First-principles data

(-111)-oriented monoclinic HfO2 after surface hydroxylation (2.3 × 10¹⁴ terminal and 2.3 × 10¹⁴ bridging OH groups/cm²), C atom (bonded to 2 H, C and Ru) of intact adsorbed (2,4-dimethylpentadienyl)(ethylcyclopentadienyl)ruthenium, coverage 0.76 per nm²
functional: HSE06 ΔSCF on r2SCAN+rVV10 geometries
remark: not checked against measurements
core-level C 1s binding-energy shift (relative to C bonded to 2 H, C and Ru in gaseous Ru(EtCp)(dmpd)): -0.11 eV